DFT results

tetragonal ordered Zr₀.₅Ti₂.₅Zn₂ [P4/mmm, tetragonal] / DFT-r2SCAN / Fermi-level DOS projected onto Zr 4d orbitals (per eV per Zr atom): 0.53 / Fermi-level DOS projected onto Ti 3d orbitals (per eV per Ti atom): 0.78 / Fermi-level DOS projected onto Zn 3d orbitals (per eV per Zn atom): 0.009
CoIr2 [Cmcm] / DFT-r2SCAN / ΔH_f: 0.03 eV per atom
tetragonal BaPt₂Al₉ [I4₁/amd, tetragonal] / DFT-r2SCAN / Fermi-level DOS projected onto Ba 5d orbitals (per eV per Ba atom): 0.41 / Fermi-level DOS projected onto Pt 5d orbitals (per eV per Pt atom): 0.16 / Fermi-level DOS projected onto Al 3p orbitals (per eV per Al atom): 0.24
monoclinic NiSn₃(PO₄)₄ [Pm, monoclinic] / r2SCAN+U / average Bader charge of Ni: 1.47 e / average Bader charge of Sn: 2.33 e / average Bader charge of P: 3.86 e / average Bader charge of O: -1.49 e